First-principles data

PBEsol predicts that a neutral Ca interstitial in CaCd3 (space group Pm-3m) (32-atom cell, Cd-rich) has a formation energy of -0.5 eV.